Simulation summary

low-cristobalite SiO2(101) (single-silanol coverage: 4.9 nm⁻²), band of the Si-O stretch of OH bonded to Ru and Si (mixed with the motion of the slab's own bonds; bend of CH bonded to two C and Ru; one mode per cell) at the reacting site after the step O-H* + Ru(EtCp)(dmpd) → O-Ru(EtCp)* + Hdmpd (dmpd = 2,4-dimethylpentadienyl), lateral cell size 1.6 nm² by DFT-PBEsol (remark: the product may have lower forms) => average length of the bonds undergoing the stretching vibration 1.668 Å